First-principles data

gaseous Ru(C4H6)(CO)⁺, doublet, cation of: (butadiene)(carbonyl)ruthenium; ωB97X-D3(BJ); stockholder (Hirshfeld) charge on Ru: 0.55 e; Hirshfeld charge on the butadiene ligand: 0.34 e; carbonyl ligand Hirshfeld charge q(CO): 0.11 e; Hirshfeld spin on Ru: 1.00; Hirshfeld spin population on the butadiene ligand: -0.01; spin population (Hirshfeld) of coordinated CO: 0.00
amorphous SiO2 with a surface OH density of 4.1 nm⁻², band of the bend of OH bonded to Si (mixed with the Si-O stretch of OH bonded to Si; motion of the slab's own bonds; one mode per cell) at the reacting site before the step O-H* + SiMe3(OEt) → O-SiMe3* + EtOH, 1.5 nm² cell; PBEsol (remark: not checked against measurements; one small patch, and a learned potential made the glass; less sure, as it couples to atoms that were held); infrared intensity per cell for polarization perpendicular to the surface: 67 km/mol
the gas-phase reaction Sb(OEt)3 → Sb(OH)(OEt)2 + C2H4; transition-state theory on ωB97M-V//PBE0-D3(BJ) (remark: not checked against measurements); log10 of the high-pressure-limit rate constant in s⁻¹ at 200 °C: -15.1; log10 of the high-pressure-limit rate constant in s⁻¹ at 300 °C: -10.1; log10 of the high-pressure-limit rate constant in s⁻¹ at 400 °C: -6.6
reaction Mo(C2H5)Cp2Cl* → MoCp2Cl* + C2H5* on Mo(110); harmonic transition-state theory on rev-vdW-DF2 (remark: this method missed its lab check on barriers; a lower path, on which other bonds change too, may exist); log10(kf/s⁻¹) at 200 °C: 4.7; log10(kf/s⁻¹) at 300 °C: 6.2; log10(kf/s⁻¹) at 400 °C: 7.2; log10 of the reverse rate coefficient in s⁻¹ per surface site at 300 °C, for unit coverages of the reacting species: 1.0
reaction Ru(C6H6)(chd)* → Ru(C6H6)* + chd* on Ru(0001) precovered with 10.1 H per nm², 1.59 nm² cell, chd: 1,3-cyclohexadiene; harmonic transition-state theory on r2SCAN+rVV10//rev-vdW-DF2 (remark: the same calculation in rev-vdW-DF2 missed its lab check on clean surfaces' barriers; the search may have missed a lower arrangement of the layer; only an estimate, as no saddle converged; may be too fast, as any rise to the separated fragments isn't counted); log10(kf/s⁻¹) at 200 °C: -45.9; log10(kf/s⁻¹) at 300 °C: -35.4; log10(kf/s⁻¹) at 400 °C: -28.0; log10 γ (reaction probability per gas-phase collision with the surface, no blocking by the layer, 300 °C): -37.0
2H-aluminum nitride, Ti-for-Al substitution, charge +1, no free-carrier scattering, 1e20 defects/cm³, 300 K, relaxation-time approximation; HSE06 (partly with r2SCAN force constants) + T-matrix and Boltzmann transport (remark: the same calculation in r2SCAN missed its lab check on dopants that give free carriers; the defect's scattering is probably a little low); frequency below which phonons carry 50% of the heat: 4.1 THz; phonon MFP at 50% thermal conductivity accumulation: 420 nm
periclase (magnesium oxide), Zn interstitial defect, with the pure elements as reservoirs; rev-vdW-DF2 with HSE06 band edges (remark: a lower state may be missing; not checked against measurements); formation energy with the Fermi level at midgap: 7.30 eV; q minimizing the formation energy E_f(q) at EF = Eg/2 above the VBM: 2 e
pristine copper (111) substrate, surface Cu atom (bonded to 9 Cu, and to F of the adsorbate; 0.1 Å above the adsorbate-free surface's top heavy atom) beside intact adsorbed AlMe2F, coverage 1.14 per nm²; r2SCAN+rVV10; minimum bond distance r_min(Cu–Cu): 2.53 Å; d_max(Cu–Cu): 2.55 Å; substrate–adsorbate bond distance d(Cu–F): 2.17 Å
amorphous In-Ga-O with In:Ga = 1:1, Ga atom (bonded to 5 O; 3.18 Å from the defect) at an O vacancy (charge +2; the missing O was bonded to 1 In and 2 Ga; nearest metals In at 2.1 Å, Ga at 2.2 Å, Ga at 2.3 Å, Ga at 2.7 Å and Ga at 3.2 Å); LAK on r2SCAN geometries (remark: such values missed their lab check; a learned potential made the glass; includes a lasting rearrangement of the glass); NQCC C_Q for Ga-71: 25.9 MHz
H-covered (000-1) surface of GaN, reaction In(CH3)3(g) + H* → In(CH3)2* + CH4(g) (exchange with a surface group; the molecule's C atom bonds to the surface group's H atom, and the rest of the molecule stays on the surface) at a surface N atom, H on three top atoms in four, 1.05 nm² cell; HSE06-D3(BJ)//r2SCAN+rVV10 (remark: not checked against measurements); forward reaction barrier from the adsorbed state: 1.45 eV; ETS − E(separated reactants): -0.53 eV; barrier for the back reaction of the adsorbed products: 1.10 eV
Ta (space group Im-3m), in biaxial tension in (111), equal strains in the plane, free along its normal; r²SCAN; biaxial modulus in the linear elastic regime: 296 GPa
zinc blende SiGe, H–O defect pair (H_i–O_i), an ordered alloy, charge -1, Cs symmetry, local vibrational mode: the 7th highest of 8, in a phonon gap; r²SCAN (remark: its lab check passed, but had no case like this); ν_harm(¹⁸O) − ν_harm(¹⁶O) for isotopic substitution of the defect O: -5.0 cm^-1; ²⁸Si→³⁰Si isotope shift of the harmonic frequency for one Si atom 1.60 Å from the defect's H: -4.0 cm^-1
P21/c HfO2 with 6.25% Al on the cation sublattice, 1.56% compensating vacancies on the O sublattice and sequential dopant filling of adjacent (010) cation planes (indexed in the polar cell), stress-free, Hf30Al2O63 cell; LDA (remark: not checked against measurements); shortest lattice parameter of the pseudocubic cell: 5.035 Å; intermediate-length cell edge in the pseudocubic setting: 5.108 Å; longest edge of the pseudocubic cell: 5.220 Å
the gas-phase reaction La(NHtBu)3 → La(NHtBu)2 + NHtBu; a collision-limit estimate on PBE0-D3(BJ) (remark: not checked against measurements); log10 of an upper bound on the high-pressure rate constant in s⁻¹ at 200 °C: -18.4; log10 of an upper bound on the high-pressure rate constant in s⁻¹ at 300 °C: -11.5; log10 of an upper bound on the high-pressure rate constant in s⁻¹ at 400 °C: -6.7
one Cl atom replacing one O atom in amorphous In-Ga-Zn oxide (In:Ga:Zn atomic ratio 1:2:1), at an O site originally bonded to Ga at 1.84 Å, Zn at 1.88 Å, Ga at 1.88 Å, Fermi level at the conduction band minimum, against ½Cl2 and ½O2; HISS (remark: a learned potential made the glass; not checked against measurements; one site in one model; may include the glass's own relaxation; the ion has left its site, so it's more like an interstitial near a neutral vacancy; includes a lasting rearrangement of the glass); ΔEf (charge -1): 4.20 eV
gaseous IrCp(CO)(CNMe), name: carbonyl(cyclopentadienyl)(methyl isocyanide)iridium; r2SCAN-D4//ωB97X-D3(BJ) (remark: not checked against measurements; the ion is at best metastable); anion VDE: 1.28 eV